Computed values

| Crystal | Symmetry | Theory | Remark | Formation energy [eV/atom] |
|---|---|---|---|---|
| Ca₂Pd₃ | #71 | BEEF-vdW | doubtful: it includes the strain energy of another functional's geometry | -0.67 |
| La₂AgAuIn₂Ga₄ | #5 | DFT-HSE06 | - | -0.60 |